First-principles data

formula	space group	system	theory	closest In-Ag contact [Å]	off-center displacement of In [Å]
Ag	Fm-3m, No. 225	Ga-In complex formed by replacing two Ag atoms with one Ga and one In, 108-site supercell, pair separation 5.04 Å, lattice-site separation 5.03 Å, 2 common host neighbors	DFT-r2SCAN	2.92	0.01